Ba-Al compound BaAl4, thin film exposing the (100) face, thickness ≈ 9 Å | DFT (PBE) | average DOS within approximately ±0.2 eV of the Fermi level 0.509 states/eV per atom
(11-20)-oriented Pb3Ge2Si surface in P3m1, No. 156, 9.0 Å thin film | PBEsol+D3 (remark: doubtful) | average DOS within approximately ±0.2 eV of the Fermi level 0.159 states/eV per atom
SbTaSe4 in Cm, No. 8, 2D sheet, 3-layer-thick film | PBE+D3(BJ) | average DOS within approximately ±0.2 eV of the Fermi level 0.309 states/eV per atom
Co-Ru compound Co3Ru in P6_3/mmc, No. 194, (0001) face, 4.0 Å thin film | DFT (PBEsol) (remark: doubtful) | average DOS within approximately ±0.2 eV of the Fermi level 1.362 states/eV per atom
Rh, (111) film, about 11 Å thick | RPBE | average DOS within approximately ±0.2 eV of the Fermi level 1.588 states/eV per atom
zirconium ruthenium tungsten silicide (Zr3RuW2Si3), thin film exposing the (010) face, ~12 Å slab cut parallel to {10-10} of the hexagonal parent structure, with Pt occupying the outermost Si sites | DFT (PBE) | average DOS within approximately ±0.2 eV of the Fermi level 0.707 states/eV per atom
(1 1 1)-oriented gamma′-TaCo3 surface, 6.2 Å thin film | DFT (PBE) | average DOS within approximately ±0.2 eV of the Fermi level 1.700 states/eV per atom
In-Ga-Bi compound InGaBi2 in P-4m2, No. 115, (0 0 1) face, 19.1 Å thin film | vdW-DF-cx (remark: doubtful) | average DOS within approximately ±0.2 eV of the Fermi level 0.281 states/eV per atom
Pt-Pd-Au-In compound PtPdAuIn in Pmm2, No. 25, (1 1 0) face, 4.8 Å thin film | DFT (PBEsol) | average DOS within approximately ±0.2 eV of the Fermi level 0.370 states/eV per atom
(11-20)-oriented NbWCN surface in P3m1, No. 156, 7.4 Å thin film | DFT (PBE) | average DOS within approximately ±0.2 eV of the Fermi level 0.575 states/eV per atom
Nb2BP in P6_3/mmc, No. 194 | DFT (PBEsol) | average DOS within approximately ±0.2 eV of the Fermi level 0.298 states/eV per atom
tungsten molybdenum nitride (WMoN2) in P-6m2, No. 187, (11-20) face, 8.5 Å thin film | DFT (PBE) | average DOS within approximately ±0.2 eV of the Fermi level 0.519 states/eV per atom
(1 0 0)-oriented orthorhombic NiGe surface, 7.9 Å thin film | DFT-LDA | average DOS within approximately ±0.2 eV of the Fermi level 0.549 states/eV per atom
hafnium silicide (HfSi2), thin film exposing the (110) face, ca. 11 Å thick, outermost hafnium exchanged for zirconium | DFT (PBE) | average DOS within approximately ±0.2 eV of the Fermi level 0.378 states/eV per atom
cobalt nickel silicide (CoNiSi4) in P4/mmm, No. 123, (1 0 1) face, 9.2 Å thin film | DFT (PBE) | average DOS within approximately ±0.2 eV of the Fermi level 0.226 states/eV per atom
Co-Pt-Cu compound CoPtCu in P3m1, No. 156, (11-20) face, 5.3 Å thin film | DFT (PBE) | average DOS within approximately ±0.2 eV of the Fermi level 1.004 states/eV per atom | spin polarization near the Fermi level -61.35 % | maximum site-projected spin moment 1.933 μB
(1 1 0)-oriented Heusler TiCo2Sn surface, 6.4 Å thin film | DFT (PBEsol) | average DOS within approximately ±0.2 eV of the Fermi level 0.682 states/eV per atom | spin polarization near the Fermi level -1.92 % | maximum site-projected spin moment 0.284 μB
zirconium tantalum carbide (ZrTa2C3) in Immm, No. 71, (0 1 0) face, 4.6 Å thin film | r2SCAN meta-GGA | average DOS within approximately ±0.2 eV of the Fermi level 0.349 states/eV per atom
indium lithium oxide (InLiO) in P4/mmm, No. 123, (1 1 0) face, 8.3 Å thin film | DFT (PBE) | average DOS within approximately ±0.2 eV of the Fermi level 0.171 states/eV per atom
MnP-type NiSi in Pnma, No. 62 | DFT-LDA | average DOS within approximately ±0.2 eV of the Fermi level 0.233 states/eV per atom
L10 MnGa in P4/mmm, (110) surface, 3.8 Å film | AM05 | average DOS within approximately ±0.2 eV of the Fermi level 1.102 states/eV per atom | spin polarization near the Fermi level -63.79 % | maximum site-projected spin moment 3.463 μB
HfTiGe2Si2 in C2, (100) surface, 4.4 Å film | DFT (PBE) (remark: doubtful) | average DOS within approximately ±0.2 eV of the Fermi level 0.357 states/eV per atom
(1 1 0)-oriented Cu surface in Fm-3m, No. 225, 10.1 Å thin film | DFT (PBE) | average DOS within approximately ±0.2 eV of the Fermi level 0.306 states/eV per atom
(0001)-oriented α-Co surface in P6_3/mmc, No. 194, 13.9 Å thin film | DFT (PBEsol) | average DOS within approximately ±0.2 eV of the Fermi level 0.863 states/eV per atom | spin polarization near the Fermi level -63.77 % | maximum site-projected spin moment 1.689 μB